Task: estimate the PBEsol on r2SCAN geometries result for Bi on Ni's site in amorphous Ni50Ta50 (mean over sites) (remark: not checked against measurements; a learned potential made the glass; some hops end in hardly any well; only 1 site gave a value; sites were chosen for an easy hop of the host's atom).
Answer: activation barrier for a jump into an adjacent vacant Ni site 2.56 eV